According to r2SCAN, TaNbCrRu (space group F-43m) has a shear modulus of elasticity of 106 GPa, a Young's modulus of 279 GPa, a Poisson coefficient of 0.31, a density of 11.7 g/cc, a bulk modulus B of 249 GPa and an elastic anisotropy (universal index) of 0.70.

According to r2SCAN, La8RuRh5 (space group #82) has a shear modulus of elasticity of 17.5 GPa, a Young's modulus of 48.0 GPa, a Poisson coefficient of 0.37, a density of 7.93 g/cc, a bulk modulus B of 61.0 GPa and an elastic anisotropy (universal index) of 0.44.

According to r²SCAN+U, La2CoPtO6 (space group R-3) has a shear modulus of elasticity of 56.8 GPa, a Young's modulus of 154 GPa, a Poisson coefficient of 0.35, a density of 8.32 g/cc, a bulk modulus B of 170 GPa and an elastic anisotropy (universal index) of 0.41.

According to r2SCAN, La12AlSi5 (space group #71) has a shear modulus of elasticity of 22.2 GPa, a Young's modulus of 56.7 GPa, a Poisson coefficient of 0.28, a density of 5.57 g/cc, a bulk modulus B of 42.7 GPa and an elastic anisotropy (universal index) of 0.17.

According to r2SCAN, Cu3Al (space group Pmmm) has a shear modulus of elasticity of 41.7 GPa, a Young's modulus of 114 GPa, a Poisson coefficient of 0.37, a density of 7.44 g/cc, a bulk modulus B of 149 GPa and an elastic anisotropy (universal index) of 20. Experimentally, Cu3Al (bcc, Im-3m) has a Young's modulus of 81.4 GPa (polycrystal, 873 K).

At the r²SCAN+rVV10 level, BaTiSe2S (space group #123) shows a shear modulus of elasticity of 36.4 GPa, a Young's modulus of 93.6 GPa, a Poisson coefficient of 0.28, a density of 5.11 g/cc, a bulk modulus B of 72.0 GPa and an elastic anisotropy (universal index) of 0.11.

At the r2SCAN level, Fe4Co2GeSi (space group #115) shows a shear modulus of elasticity of 90.5 GPa, a Young's modulus of 235 GPa, a Poisson coefficient of 0.30, a density of 8.23 g/cc, a bulk modulus B of 193 GPa and an elastic anisotropy (universal index) of 2.2.

According to r²SCAN+rVV10, Ba4GeAs4 (space group #218) has a shear modulus of elasticity of 22.1 GPa, a Young's modulus of 56.1 GPa, a Poisson coefficient of 0.27, a density of 5.09 g/cc, a bulk modulus B of 41.0 GPa and an elastic anisotropy (universal index) of 0.49. As measured, it has a density of 5.04 g/cm³ (single crystal, measured density).

At the r²SCAN+rVV10 level, Mg3HgSe4 (space group Pmn21) shows a shear modulus of elasticity of 15.4 GPa, a Young's modulus of 42.1 GPa, a Poisson coefficient of 0.36, a density of 4.57 g/cc, a bulk modulus B of 50.9 GPa and an elastic anisotropy (universal index) of 0.18.

At the r2SCAN level, Zr5Si (space group #65) shows a shear modulus of elasticity of 23.9 GPa, a Young's modulus of 66.6 GPa, a Poisson coefficient of 0.39, a density of 6.35 g/cc, a bulk modulus B of 102 GPa and an elastic anisotropy (universal index) of 0.98.

According to r2SCAN, Ti2GaGe3 (space group Amm2) has a shear modulus of elasticity of 86.4 GPa, a Young's modulus of 209 GPa, a Poisson coefficient of 0.21, a density of 6.69 g/cc, a bulk modulus B of 117 GPa and an elastic anisotropy (universal index) of 0.21.

According to r2SCAN, Sc2Rh5P2 (space group #123) has a shear modulus of elasticity of 92.0 GPa, a Young's modulus of 237 GPa, a Poisson coefficient of 0.29, a density of 8.27 g/cc, a bulk modulus B of 189 GPa and an elastic anisotropy (universal index) of 0.08.

At the r2SCAN level, BaGa2B2O7 (space group #63) shows a shear modulus of elasticity of 35.1 GPa, a Young's modulus of 93.1 GPa, a Poisson coefficient of 0.33, a density of 4.59 g/cc, a bulk modulus B of 85.6 GPa and an elastic anisotropy (universal index) of 1.9.

At the r2SCAN level, WNi2Pt2 (space group #12) shows a shear modulus of elasticity of 107 GPa, a Young's modulus of 285 GPa, a Poisson coefficient of 0.33, a density of 17.1 g/cc, a bulk modulus B of 277 GPa and an elastic anisotropy (universal index) of 0.87.

According to r2SCAN, Zr5Ge3P (space group #193) has a shear modulus of elasticity of 88.5 GPa, a Young's modulus of 217 GPa, a Poisson coefficient of 0.23, a density of 6.93 g/cc, a bulk modulus B of 131 GPa and an elastic anisotropy (universal index) of 0.15.

According to r2SCAN, NbPt3 (space group P21/m) has a shear modulus of elasticity of 107 GPa, a Young's modulus of 284 GPa, a Poisson coefficient of 0.33, a density of 18 g/cc, a bulk modulus B of 272 GPa and an elastic anisotropy (universal index) of 0.27.